## Bi3Ba [No. 12]
r2SCAN meta-GGA results
mean Bi–neighbor distance (2 nearest neighbors): 3.048 Å